Task: estimate the PBE result for gallium on the aluminum site (GaAl) (next to 8 Al and 4 Ta) in TiTaAl6 [#123] (1 in 24).
Answer: density of states within about 0.4 eV of the Fermi energy 0.307 states/eV per atom

Task: estimate the RPBE result for iridium on the rhodium site (IrRh) in B2 RhAl (1 in 16).
Answer: density of states within about 0.4 eV of the Fermi energy 0.301 states/eV per atom

Q: What does r2SCAN+SOC give for LaCe7 [#225]?
A: The density of states within about 0.4 eV of the Fermi energy is 2.395 states/eV per atom and the mixing energy relative to Ce and La in the Fm-3m structure is 43.29 meV per atom.

Task: estimate the PBE result for W2Cr2PN3 [#156].
Answer: density of states within about 0.4 eV of the Fermi energy 0.660 states/eV per atom

Q: What does LAK give for a neutral magnesium vacancy defect (VMg) (next to 2 As and 10 Mg) in Mg6SnAs [#38] (32-atom cell)?
A: The density of states within about 0.4 eV of the Fermi energy is 0.309 states/eV per atom.

Task: estimate the rSCAN result for Ta2Mo [#69].
Answer: density of states within about 0.4 eV of the Fermi energy 0.865 states/eV per atom

Task: estimate the PBEsol result for molybdenum on the vanadium site (Mo_V) in V2N3 [#164] (1 in 14).
Answer: density of states within about 0.4 eV of the Fermi energy 0.454 states/eV per atom

Task: estimate the PBE result for MoB4 [#71].
Answer: density of states within about 0.4 eV of the Fermi energy 0.106 states/eV per atom

Task: estimate the AM05 result for VW2Si3Ge3 [#8].
Answer: density of states within about 0.4 eV of the Fermi energy 0.300 states/eV per atom

Q: What does PBEsol give for Au10SbAs [#155]?
A: The density of states within about 0.4 eV of the Fermi energy is 0.332 states/eV per atom.

Task: estimate the r2SCAN result for RuPdSi4 [R-3m].
Answer: density of states within about 0.4 eV of the Fermi energy 0.335 states/eV per atom

Task: estimate the WC result for CuNi3 [Pm-3m].
Answer: density of states within about 0.4 eV of the Fermi energy 1.369 states/eV per atom, spin polarization near EF -54.32 % and highest spin moment of any atom 0.505 μB

Task: estimate the PBE result for cadmium on the silver site (CdAg) in Heusler LiAg2Sn (6.25% Cd) (remark: doubtful: the k-mesh, or the interpolation on it, may be too coarse).
Answer: density of states within about 0.4 eV of the Fermi energy 0.251 states/eV per atom

Task: estimate the PBE result for RuNi [R-3m] (under -0.8% of biaxial strain in the (0001) plane ({111} on the underlying cubic axes)).
Answer: density of states within about 0.4 eV of the Fermi energy 1.323 states/eV per atom

Q: What does PBE give for manganese on the titanium site (MnTi) in Nb2TiMoN4 [#164] (1 in 4) (remark: doubtful)?
A: The density of states within about 0.4 eV of the Fermi energy is 0.418 states/eV per atom.

Q: What does revPBE give for Hf2CN [#123]?
A: The density of states within about 0.4 eV of the Fermi energy is 0.226 states/eV per atom.

Task: estimate the PBE result for a neutral H interstitial in RuO2 [P42/mnm] (24-atom cell).
Answer: density of states within about 0.4 eV of the Fermi energy 0.590 states/eV per atom

Task: estimate the PBE result for chlorine on the carbon site (ClC) (next to 6 Mo) in WMo3C4 [#194] (1 in 16).
Answer: density of states within about 0.4 eV of the Fermi energy 0.314 states/eV per atom

Task: estimate the LDA result for PdCuIn4 [I422].
Answer: density of states within about 0.4 eV of the Fermi energy 0.412 states/eV per atom

Task: estimate the WC result for MoAs2 [#12].
Answer: density of states within about 0.4 eV of the Fermi energy 0.391 states/eV per atom

Q: What does r2SCAN give for AgAlTe2 [#6]?
A: The density of states within about 0.4 eV of the Fermi energy is 0.429 states/eV per atom.

Task: estimate the PBEsol result for a neutral vanadium vacancy defect (Va_V) (site 2 of 2) in NbV3O8 [#65] (24-atom cell).
Answer: density of states within about 0.4 eV of the Fermi energy 0.336 states/eV per atom, spin polarization near EF 58.92 %, total spin moment per cell 2.84 μB and highest spin moment of any atom 0.701 μB

Q: What does LDA give for 4Ha-NbSe2?
A: The density of states within about 0.4 eV of the Fermi energy is 0.744 states/eV per atom.

Task: estimate the PBEsol result for Cu2HfP2 [#164].
Answer: density of states within about 0.4 eV of the Fermi energy 0.150 states/eV per atom

Q: What does r2SCAN give for bismuth on the lead site (BiPb) in Ti4HgPbC2 [#187] (1 in 4)?
A: The density of states within about 0.4 eV of the Fermi energy is 0.482 states/eV per atom.

Task: estimate the SCAN result for neutral oxygen at an interstitial site (O_i) in RuC2 [#59] (24-atom cell).
Answer: density of states within about 0.4 eV of the Fermi energy 0.452 states/eV per atom

Q: What does RPBE give for Mn substituting for Fe (next to 4 B, 3 Co and 8 Fe) in Fe3CoB2 [Fmm2] (under +1.6% of biaxial strain in the (010) plane ({110} on the underlying tetragonal axes), 8.33% Mn)?
A: The density of states within about 0.4 eV of the Fermi energy is 0.758 states/eV per atom, the spin polarization near EF is -10.33 %, the total spin moment per cell is 24.45 μB and the highest spin moment of any atom is 1.928 μB.

Q: What does PBE give for As substituting for Si (site 1 of 8) in Ti7PtSi8 [Pm] (1 in 16)?
A: The density of states within about 0.4 eV of the Fermi energy is 0.581 states/eV per atom.

Q: What does PBE+D3(BJ) give for neutral lithium at an interstitial site (Li_i) in Hf3S2Se3Te [#156] (36-atom cell)?
A: The density of states within about 0.4 eV of the Fermi energy is 0.210 states/eV per atom.

Q: What does PBEsol give for a neutral C vacancy in Ti2C [Fd-3m] (24-atom cell)?
A: The density of states within about 0.4 eV of the Fermi energy is 0.720 states/eV per atom.

Q: What does LDA give for germanium on the silicon site (GeSi) in MnP-type NiSi (25% Ge)?
A: The density of states within about 0.4 eV of the Fermi energy is 0.285 states/eV per atom.

Task: estimate the PBE result for orthorhombic PdS2.
Answer: density of states within about 0.4 eV of the Fermi energy 0.114 states/eV per atom